Simulation summary

AlFe (Pm-3m), decohesion between adjacent (100) planes, cut between planes 1.42 Å apart, Fe-terminated on one side and Al-terminated on the other, reconstructed in a 5.68 × 5.68 Å cell; r²SCAN+rVV10 on r²SCAN geometries (remark: not checked against measurements); Griffith work of fracture after relaxation (both fracture surfaces together, lowest-energy structure identified by r2SCAN) 6.11 J m-2